First-principles data

We ran r²SCAN on r²SCAN+rVV10 geometries on an N atom (in H3N2; bonded to 2 H and N, and to In of the surface) of the adsorbed product of the step OH* + N2H4 → NHNH2* + H2O on hydroxylated (111)-oriented slab of bixbyite In2O3 with 3.4 bridged OH groups per nm² (coverage 0.56 per nm²) (remark: the product may have lower forms) and found that its ground-state Bader charge of N is -0.82 e, its final-state partial charge on N from Bader analysis, including the charge of the core hole is -0.96 e and its increase in the adsorbate's Bader electron population with the core hole (an overestimate of the charge transfer) is 0.31. When an N atom (in C6H18N3Zr; bonded to 2 C and Zr, and to Ti of the surface; one of 2 alike) of the adsorbed product of the step Zr(NMe2)4 → Zr(NMe2)3* + NMe2* on bare TiN(100) (coverage 0.86 per nm²) is calculated with r²SCAN on r²SCAN+rVV10 geometries (remark: the program warned about the relaxation's electronic state; the product may have lower forms), the ground-state Bader charge of N is -1.33 e. When the vacancy–Hf complex (V_Al–Hf_Al) in wurtzite AlN (charge -2) is calculated with r2SCAN, the Bader atomic charge at a single N site (distance to defect centre: 1.6 Å) is -2.03 e, the Bader atomic charge at a single N site (distance to defect centre: 1.8 Å) is -2.30 e, the mean Bader charge on 2 N atoms at 2.7 Å from the defect centre is -2.22 e, the mean Bader charge on 2 Al atoms at 2.7 Å from the defect centre is 2.40 e, the mean Bader charge on 2 N atoms at 3.0 Å from the defect centre is -2.32 e and the mean Bader charge on 3 Al atoms at 3.4 Å from the defect centre is 2.40 e. When Pt incorporated on the Si sublattice in β-Si3N4 (charge -2) is calculated with r2SCAN (remark: the ground state's spin is unsure), the Bader atomic charge at a single N site (distance to defect centre: 1.9 Å) is -1.93 e, the N QTAIM charge (single atom, 2.0 Å from the defect centre, lower-valued of 2 site types there) is -1.99 e, the net Bader charge of one nitrogen atom located 2.0 Å from the center of the defect, for the higher-valued of 2 kinds of site there is -1.90 e, the Bader atomic charge at a single N site (distance to defect centre: 2.3 Å) is -2.17 e, the Bader atomic charge at a single Si site (distance to defect centre: 2.4 Å) is 3.06 e and the Bader atomic charge at a single Si site (distance to defect centre: 2.9 Å) is 3.08 e. When an N atom (in C6H19N3OTa; bonded to 2 C and Ta; accepting an H bond from O; one of 2 alike) of the adsorbed product of the step O-Ta(NMe2)4* + H2O → O-Ta(NMe2)3(OH)* + HNMe2 (earlier: Ta(NMe2)5 binds at O-H and loses NMe2 as HNMe2) on hydroxylated monoclinic HfO2(-111), with 2.3 terminal OH and 2.3 bridging OH per nm² (coverage 0.76 per nm²) is calculated with r²SCAN on r²SCAN+rVV10 geometries (remark: the product may have lower forms), the ground-state Bader charge of N is -1.26 e, the final-state partial charge on N from Bader analysis, including the charge of the core hole is -1.19 e, the increase in the adsorbate's Bader electron population with the core hole (an overestimate of the charge transfer) is 0.24 and the difference between the highest and lowest initial-state N 1s shifts of like atoms is 0.23 eV. When the Zn–Ge complex (Zn_Ga–Ge_Ga) in α-GaN (charge 0) is calculated with r2SCAN, the Bader atomic charge at a single N site (distance to defect centre: 1.1 Å) is -1.60 e, the mean Bader charge on 2 N atoms at 2.5 Å from the defect centre is -1.61 e, the mean Bader charge on 2 N atoms at 2.6 Å from the defect centre is -1.60 e, the Bader atomic charge at a single Ga site (distance to defect centre: 2.7 Å) is 1.61 e, the mean Bader charge on 2 Ga atoms at 2.8 Å from the defect centre is 1.62 e and the Bader atomic charge at a single N site (distance to defect centre: 3.3 Å) is -1.61 e. When an N atom (bonded to 2 C and Zr, and to Zr of the surface; one of 2 alike) of intact adsorbed Zr(NMe2)4 on (-111)-oriented monoclinic ZrO2 after surface hydroxylation (4.5 × 10¹⁴ OH/cm² in bridging sites) (coverage 0.75 per nm²) is calculated with r²SCAN on r²SCAN+rVV10 geometries (remark: a bond of the surface opens), the ground-state Bader charge of N is -1.30 e, the final-state partial charge on N from Bader analysis, including the charge of the core hole is -1.21 e, the increase in the adsorbate's Bader electron population with the core hole (an overestimate of the charge transfer) is 0.20 and the difference between the highest and lowest initial-state N 1s shifts of like atoms is 0.05 eV. We ran r²SCAN on r²SCAN+rVV10 geometries on an N atom (in C8H17FeN2; bonded to 2 C and Fe; accepting an H bond from O; one of 2 alike) of the adsorbed product of the step O-H* + Fe(iPr-amd)2 → O-Fe(iPr-amd)* + HiPr-amd (iPr-amd = N,N'-diisopropylacetamidinato) on hydroxylated α-cristobalite SiO2(101) (single silanols, 4.9 OH/nm²) (coverage 0.61 per nm²) (remark: the product may have lower forms; less sure, as electrons probably drifted into a level that the hole pulls down) and found that its final-state partial charge on N from Bader analysis, including the charge of the core hole is -1.24 e and its increase in the adsorbate's Bader electron population with the core hole (an overestimate of the charge transfer) is 0.16.